First-principles data

bare Ru(0001) versus methylated amorphous SiO2 (a model of SiOCH), with 2.8 Si-CH3 and 1.4 OH per nm², initial uptake of bis(ethylcyclopentadienyl)ruthenium after the inhibitor trimethoxy(propyl)silane (100 Pa; a full layer wherever it stays), precursor at 10 Pa by transition-state theory on rev-vdW-DF2//r²SCAN+rVV10 (no better than guessing on published processes) (remark: this method missed its lab check on sticking probabilities; first steps on ideal surfaces, not a film's selectivity; one patch of a glass that a learned potential made; the slab may have a lower form; this approach missed its lab check on selectivity; uptake on Ru(0001) is rough; uptake on SiOCH may be too high) -> log10 of the uptake rate ratio of Ru(0001) to SiOCH at 250 °C 1.7, log10 of the uptake rate ratio of Ru(0001) to SiOCH at 350 °C 0.7